Simulation summary

When Cs2(NO3)(N3) (Pmc21) is calculated with r2SCAN+rVV10, the elastic shear modulus is 9 GPa and the elastic modulus (E) is 24 GPa. When Sc6VB8N3 (P-3m1) (spin-orbit: if heavy) is calculated with DFT-r2SCAN, the r2SCAN resistivity of a square wire of width 8 nm at 300 K, including any spin-orbit correction is 28.9 μΩ cm. When the (211) HfZnGa2 surface (P4/mmm) is calculated with DFT-r2SCAN, the E_surf is 1.43 J/m^2. We ran DFT-HSE06 on MgHg2Cd2Se5 (I-4m2) and found that its theoretical minimum vertical gap between the valence and conduction bands is 0.97 eV. We ran DFT-r2SCAN on the (001) SrPt4P6 surface (C2/c) (remark: may be polar) and found that its E_surf is 1.42 J/m^2. We ran r2SCAN+rVV10 on HgCdAsBr (P2/m) and found that its theoretical density is 6.62 g/cc and its cohesive energy (E_coh) is 2.07 eV/atom. When NaLiV2Mo2O12 (Cm) is calculated with DFT-r2SCAN, the electronic dielectric permittivity εel (r2SCAN meta-GGA) is 4.21. When zircon (ZrSiO4) is calculated with r2SCAN, quasi-harmonic to first order, the r2SCAN-calculated average linear thermal expansivity at T = 300 K is 2.9 10⁻⁶/K, the r²SCAN mean coefficient of linear thermal expansion (CLTE) between 300 and 1000 K is 4.0 10⁻⁶/K, the Grüneisen γ (300 K, r²SCAN) is 0.74 and the constant-volume thermal pressure coefficient at 300 K from the r2SCAN functional is 1.86 MPa/K. Experiment gives ZrSiO4 (I41/amd) a linear thermal expansion coefficient of 4.2 10⁻⁶/K (zircon, 293 to 1273 K) and a Grüneisen parameter of 0.89 (zircon, from thermal expansion, bulk modulus and specific heat, from elastic constants). When ScSbO4 (I-4m2) is calculated with DFT-r2SCAN, the theoretical density is 4.80 g/cc, the decomposition energy ΔEd (compound minus competing phases) is 46 meV atom⁻¹ and the cohesive energy (E_coh) is 5.50 eV/atom. We ran DFT-HSE06 on BeGa2GeN4 (Pc) and found that its theoretical minimum vertical gap between the valence and conduction bands is 4.12 eV. We ran phonons alone in r2SCAN, at 300 K on Mg3Pd5Cu (I4mm) (spin-orbit: if heavy) and found that its resistivity due to phonon scattering at 300 K, calculated with the r2SCAN functional and any correction for spin-orbit interaction is 4.72 μΩ cm and its electron MFP at 300 K (r²SCAN, incl. SOC correction if any) is 28.5 nm. We ran r2SCAN+rVV10 on ScIn5S9 (P63cm) and found that its cell volume per atom is 22.4 Å3/atom. We ran Boltzmann equation in the hybrid HSE06 on K3Ba4AgZr4Nb4O24 (P-43m) (temperature: 300) and found that its direction-averaged lattice thermal conductivity κ_lat at 300 K from the HSE06 phonon BTE is 4.05 W/m-K, its smallest principal value of the HSE06 BTE lattice thermal conductivity tensor at 300 K is 4.05 W/m-K, its highest-to-lowest directional ratio of lattice thermal conductivity κl at 300 K obtained by solving the BTE with HSE06 is 1.00 and its phonon ⟨Γ/ω⟩ at 300 K (HSE06, BTE) is 3.53 %. We ran DFT-r2SCAN on InBr3 (R-3m) and found that its theoretical density is 3.37 g/cc, its decomposition energy ΔEd (compound minus competing phases) is 14 meV atom⁻¹ and its cohesive energy (E_coh) is 2.61 eV/atom. Experiment gives InBr3 (C2/m) a cohesive energy of 2.59 eV per atom (heats of formation). Experiment gives InBr3 (monoclinic, C2/m) a density of 4.74 g/cm³. We ran DFT-HSE06 on CuBe6AlSe8 (F-43m) and found that its cell volume per atom is 18.3 Å3/atom. We ran Boltzmann equation in PET-MAD, on a structure that the potential relaxed and DFT didn't on Ag3Ga3Te2O12 (Ia-3d) (temperature: 300) and found that its fractional contribution of the wave-like channel to κph at T = 300 K from the BTE using a machine-learning potential (MLP) is 22.00 %, its four-phonon scattering fraction for heat-carrying phonons at 300 K (BTE, MLIP) is 5.0 %, its Λ at κ_cum/κL = 0.5 (MLP-based phonon BTE, 300 K) is 56.3 nm, its MLIP lattice thermal conductivity in the a direction at 300 K from the phonon BTE is 2.60 W/m-K, its lattice contribution to the thermal conductivity along b at 300 K (Boltzmann transport, ML interatomic potential) is 2.60 W/m-K and its c-axis κ_lat at 300 K from Boltzmann transport with a machine-learned force field is 2.60 W/m-K. We ran DFT-HSE06 on ErInO3 (R3c) (remark: 4f levels left out) and found that its theoretical minimum vertical gap between the valence and conduction bands is 4.18 eV and its theoretical energy gap including spin-orbit interaction is 4.14 eV. We ran DFT-PBEsol on MgNbB4 (P6/mmm) and found that its theoretical density is 4.76 g/cc, its decomposition energy ΔEd (compound minus competing phases) is 10 meV atom⁻¹ and its electronic density of states at the Fermi level N(EF) is 0.35 per eV per atom. When AgGaGe2AsP3 (P1) is calculated with DFT-HSE06, the theoretical bandgap energy is 0.91 eV. We ran DFT-HSE06 on ReBO4 (I41/amd) and found that its theoretical bandgap energy is 0.96 eV. We ran DFT-r2SCAN on orthorhombic-II HfO2 and found that its formation energy is -3.69 eV/atom. Experimentally, HfO2 (monoclinic, P21/c) has a formation enthalpy of -1113 kJ/mol (298 K). We ran r2SCAN+rVV10 on NaSn2N2 (R-3m) and found that its energy width ΔE of the transparent range above the lowest plasmon resonance is 0.66 eV, its width of the spectral range with hyperbolic behavior is 0.70 eV, its CIELAB chroma is 2, its CIE 1976 lightness (L*) is 65, its CIELAB a* is -2 and its b* (yellowness/blueness) is 1. We ran HSE06+D3 on Sb2O(SeO3)2 (Imm2) and found that its net magnetization is 0.00 μB/atom. When Zn4Ge3Se10 (I-42d) is calculated with DFT-HSE06, the theoretical minimum vertical gap between the valence and conduction bands is 2.40 eV. When ZnSb2O6 (P42/mnm) is calculated with phonons at Γ and the response to a field (r2SCAN), the static dielectric constant εs (AMSET input) is 11.7 and the effective energy of the polar optical phonons is 64 meV. We ran DFT-r2SCAN on TiGe (Pnma) and found that its net magnetization is 0.00 μB/atom. We ran DFT-r2SCAN on BeB2O4 (Pmn21) and found that its bulk modulus K is 211 GPa. We ran HSE06 with spin-orbit coupling where it matters, averaged at 300 K, over all directions on Zr4TeS11 (Pm) (carriers: holes) and found that its average effective mass of holes with the HSE06 hybrid functional is 0.36 m_e. When the (01-15) CaScTa2O3N3 surface (R3) is calculated with DFT-r2SCAN (remark: may be polar), the E_surf is 1.86 J/m^2. We ran DFT-r2SCAN on the (110) Ga4SiS4 surface (I-4) and found that its E_vac − E_VBM is 6.19 eV. When WMo3Se8 (P-6m2) is calculated with HSE06+D3, the net magnetization is 0.00 μB/atom. We ran DFT-r2SCAN on TlSr2LaO4 (P4/mmm) and found that its formation energy is -2.51 eV/atom.